Simulation summary

compound & symmetry & system & functional & result \\
\hline
Br4 Cs2 Pd1 & P4/mmm & - & r2SCAN+rVV10 & net moment 0.00 μB/atom \\
WAl3 & C2/m & - & DFT (r2SCAN) & density 7.35 g/cm³; cohesive energy 4.89 eV/atom; states at Fermi level 0.038 per eV per atom \\
B2 C6 Ca1 & P6/mmm & - & DFT (r2SCAN) & computed band gap 0.00 eV \\
Ba1 H1 N1 & I4mm & species: NH3 & DFT (r2SCAN) & mean energy to give off all its NH3 2.59 eV per molecule; mass that it can give off as NH3 3.7 % \\
LiSnBr3 & R3c & - & DFT (r2SCAN) & electronic permittivity 4.03; lowest optical vibration at Γ 40 cm⁻¹; highest vibration at Γ, with the longitudinal shift 256 cm⁻¹; mean frequency of the polar vibrations 73 cm⁻¹ \\
Ag1 Ba2 O6 Te1 & I4/m & - & DFT (r2SCAN) & net moment 0.00 μB/atom \\
Hf1 Li1 Pd2 & Fm$\bar{3}$m & - & DFT (r2SCAN) & density 10.36 g/cm³; energy above competing phases 41 meV/atom; cohesive energy 4.64 eV/atom; states at Fermi level 0.60 per eV per atom \\
Heusler YPd$_2$In & - & - & isotropic Eliashberg theory in r2SCAN & superconducting temperature by isotropic Eliashberg theory in r2SCAN 1.3 K \\